First-principles data

Crystal	Symmetry	Method	Computed band gap [eV]	experiment
AgIn5S8	F-43m	r²SCAN	0.44	AgIn5S8 (Fd-3m): band gap = 1.8 eV (Pt-loaded photocatalyst)
Sc<sub>3</sub>In<sub>2</sub>Te<sub>6</sub>	C2/m, #12	r²SCAN+rVV10	0.00	-